[transition-state theory on HSE06-D3(BJ)//r2SCAN+rVV10] Cl-terminated Si(001)-(2×1) except at the reaction site, reaction Cl* + H* → HCl(g) (recombinative desorption) at the two atoms of one dimer (Ge-Cl and Ge-H), 2.36 nm² cell (remark: r2SCAN+rVV10 missed its lab check on barriers; the products lie above the transition state): lg(k/s⁻¹) at 400 °C = 0.6, lg(k/s⁻¹) at 600 °C = 3.5, lg(k/s⁻¹) at 800 °C = 5.3, lg(k/s⁻¹) at 1000 °C = 6.6
[RPBE//r2SCAN+rVV10] otherwise H-terminated Si(001)-(2×1) with rebonded SB steps, reaction Ga(CH3)3(g) → Ga(CH3)2* + CH3* (dissociative adsorption) at two neighbouring rebonded atoms at a step's foot (bare Si and bare Si), 4.73 nm² cell (remark: not checked against measurements): energy of reaction, from isolated reactants to product = -2.28 eV
[r2SCAN+rVV10] noncentrosymmetric orthorhombic Pca2₁ polymorph of Hf0.5Zr0.5O2, (011) film at +2% biaxial strain, one quasi-random Hf16Zr16O64 cell, single domain, axis 1 the long one and 3 along the polarization as counted from fluorite (remark: not checked against measurements): elastic stiffness coefficient c44 (Voigt notation) = 89 GPa, elastic stiffness coefficient c55 (Voigt notation) = 76 GPa, elastic stiffness coefficient c66 (Voigt notation) = 119 GPa
[HSE06-D3(BJ)//r2SCAN+rVV10 with a ωB97M-V cluster correction] low-cristobalite SiO2(101) carrying 4.9 single silanol (≡Si–OH) sites per nm², etch step (*O)3Ti(OH) + HF(g) → (*O)3TiF + H2O(g) (HF replacing OH; Ti in place of the reacting Si atom), 1.63 nm² cell (remark: not checked against measurements; a lower adsorbed state, with the proton already passed, may exist): E_ads = E(surface + reactant) − E(surface) − E(reactant) = -0.57 eV
[r2SCAN+rVV10] monoclinic HfO2, space group P21/c, with La on 3.12% and Nb on 3.12% of cation sites, stress-free, one quasi-random Hf30LaNbO64 cell (remark: not checked against measurements): orientationally averaged ε∞ = 4.65
[r2SCAN] underdense amorphous InGaZnO4 of density 5.24 g/cm³, Zn atom (bonded to 4 O at 1.92 to 2.14 Å), defect-free, quenched sample 2 (remark: such values missed their lab check; a learned potential made the glass; the sign means little, as η is near 1): ⁶⁷Zn quadrupolar coupling constant C_Q = 24.2 MHz, η (EFG) = 0.99
[HSE06 on r2SCAN+rVV10 geometries] vacuum-separated ZrO2 (110) slab containing 6 cation planes and constructed from the tetragonal structure (space group P42/nmc), indexed on a 3.6 × 3.6 × 5.2 Å cell, 1×2 cell, bare, held to its symmetry (remark: this method missed its lab check; keeps its phase only while its symmetry is held; the k-mesh can miss a band edge): IP (bulk VBM, average of both sides) = 9.14 eV
[BEEF-vdW on rescaled rev-vdW-DF2 geometries] layer of atomic N on the Al/Sc-terminated Al3Sc(111) surface, 4.6 N atoms/nm² (remark: the same calculation in rev-vdW-DF2 missed its lab check on pure metals): mean adsorption energy per N atom (N taken from gaseous NH3 minus 3/2 H2, negative if exothermic) = -0.54 eV
[harmonic transition-state theory on optB88-vdW//rev-vdW-DF2] reaction TiBr4* + SiH3* → TiBr3* + SiH3Br* on Si-terminated TiSi(210) (axes b < c < a) (remark: the same calculation in rev-vdW-DF2 missed its lab check on barriers): log10 of the reverse rate constant in s⁻¹ at 300 °C, per site at unit coverages = 5.7
[RPBE on rescaled r2SCAN geometries] Rh [Fm-3m], interstitial N, most stable site, N next to 6 Rh, N taken from N2 gas (remark: the same calculation in r2SCAN missed its lab check on heats of solution): solution energy without ZPE correction = 1.94 eV, zero-point-corrected dissolution energy (zero-point term from r²SCAN) = 1.96 eV
[rev-vdW-DF2] WCl5 on Ru(0001) precovered with 0.25 ML O in hcp sites, (2×2) cell, coverage 0.99 per nm², intact (remark: not checked against measurements): ΔE_ads (negative means binding) = -3.39 eV
[r2SCAN+rVV10] hydrogenated amorphous silicon nitride (a-SiN:H, 20 at.% H, Si44N62H26 supercell), one NO molecule, at one cell's lowest site, centred 1.69 Å from the nearest atom of the undisturbed glass, closest contact N to N 2.11 Å, at rest (remark: the glass is a bond-switching model; the search can miss sites where the gas takes an electron or reacts): overall charge on the molecule by Bader partitioning = -0.28 e, molecular spin moment ratio μ_mol/μ_free = 0.99, length of the intramolecular bond (r_intra) = 1.196 angstrom, max. glass-atom displacement = 0.61 angstrom, glass strain energy = 0.23 eV
[harmonic transition-state theory on optB88-vdW//rev-vdW-DF2] the reaction SiH2N(C(CH3)(NCH3))(CH3)* → Me-amd* + SiH2* on Sc/Si-terminated ScSi(010) (axes c < a < b), Me-amd: N,N'-dimethylacetamidinate (remark: the same calculation in rev-vdW-DF2 missed its lab check on barriers; the program warned about an electronic state): log10(kf/s⁻¹) at 200 °C = 12.5, log10(kf/s⁻¹) at 300 °C = 12.5, log10(kf/s⁻¹) at 400 °C = 12.6, log10 of the reverse rate constant in s⁻¹ at 300 °C, per site at unit coverages = 4.0
[HISS] H interstitial in amorphous In-Ga-O (In:Ga = 1:1), 180-atom sample no. 4, Fermi level at the conduction band minimum, against ½H2 (remark: a learned potential made the glass; the activation energy is too high, to judge by measurements): combined formation (lowest) and long-range migration energy, E_f + Eb, in the +1 charge state = 0.74 eV
[harmonic transition-state theory on RPBE//rev-vdW-DF2] reaction Mo(acac)* → Mo* + acac* on Mo(321), acac: acetylacetonate: log10(kf/s⁻¹) at 200 °C = 12.5, log10(kf/s⁻¹) at 300 °C = 12.7, log10(kf/s⁻¹) at 400 °C = 12.8, log10 of the reverse rate constant in s⁻¹ at 300 °C, per site at unit coverages = 10.8
[harmonic transition-state theory on optB88-vdW//rev-vdW-DF2] reaction SiH4* + Cl* → SiH3* + HCl* on Si-terminated ZrSi2(021) (axes c < a < b) (remark: the same calculation in rev-vdW-DF2 missed its lab check on barriers; probably too high; only an estimate, as no saddle converged): 200 °C forward rate constant per site at unit coverages, log10(k/s⁻¹) = -3.1, 300 °C forward rate constant per site at unit coverages, log10(k/s⁻¹) = -0.3, 400 °C forward rate constant per site at unit coverages, log10(k/s⁻¹) = 1.6, log10 of the reverse rate constant in s⁻¹ at 300 °C, per site at unit coverages = 5.9
[PBE0-D3(BJ)] gas-phase reaction InCl2(OSiH3) → InCl(OSiH3) + Cl: In-Cl bond length to the leaving ligand in the reactant = 2.299 angstrom, Σ(Wiberg-Mayer bond orders) to the leaving ligand = 0.92, relaxed force constant of the dissociating bond = 225 N/m, net Bader charge on the leaving group in the reactant = -0.55 e, De (frozen fragment geometries) = 363 kJ/mol
[PBE0-D3(BJ)//ωB97X-D3(BJ)] gas-phase reaction e + SiOI2 → SiI2 + O⁺ + 2e (remark: not checked against measurements): Eth (thermochemical, 0 K) = 19.19 eV
[HSE06 on r2SCAN+rVV10 geometries] Li in place of Al at the 180° domain wall on (10-10) in wurtzite AlN, the zigzag inversion boundary IDB*, charge -2, one defect per 93 Å² of wall (remark: not checked against measurements; uncorrected for its images' field, which can attract the wall): E_bind (defect–wall, positive when attractive) = 0.256 eV, absolute value of the defect energy difference between the two domains = 0.000 eV
[PBE0-D3(BJ) on r2SCAN+rVV10 geometries] glassy GeO2, reaction Ge-O + H2 → Ge-H + H-O of one molecule with one Ge-O bond, at one 1.74 Å bond picked as typical, with the attacked Ge bonded to 4 O, and the leaving O to 2 Ge at an angle of 126° to the bond (remark: a learned potential made the glass): calculated Γ-point band gap of the cell before the molecule is introduced = 5.89 eV, calculated supercell band gap at Γ with the unreacted molecule nearby = 5.92 eV
[rev-vdW-DF2] CH3N(CH3)CH2CHN(CH2)CH2 on the Si-terminated (111) surface of NiSi2: net atoms-in-molecules (AIM) charge of the adsorbate = -1.33 e, adsorbate-induced work function change, one adsorbate per 1.15 nm² = -0.82 eV, largest harmonic frequency of the adsorbed species = 3017 cm-1
[HSE06+rVV10 on r2SCAN+rVV10 geometries] one Sn atom on a free-standing 1H-MoSe2 sheet with a MoSe3 vacancy complex cut from the top side, three Se neighbours of the missing Mo being absent (remark: not checked against measurements; the top is a crossing of two electronic states; assumes that the spin changes freely; leaving the opening costs more): top-to-bottom penetration barrier (Eb) from the as-landed adsorbed state = 0.25 eV, penetration barrier from below, relative to the landing site = 0.38 eV
[scalar-relativistic CCSD(T)] an isolated pair of neutral P and Ir atoms, lowest electronic state found, relative to the separate atoms (remark: not checked against measurements): pair potential V(r) at r = 0.5 Å = 1624.4 eV, pair potential V(r) at r = 0.6 Å = 897.4 eV, pair potential V(r) at r = 0.7 Å = 530.7 eV, pair potential V(r) at r = 0.8 Å = 324.3 eV
[r2SCAN-D4//ωB97X-D3(BJ)] cleavage of the LaO–Cl bond in gas-phase LaOCl (remark: not checked against measurements): D_0 = 4.98 eV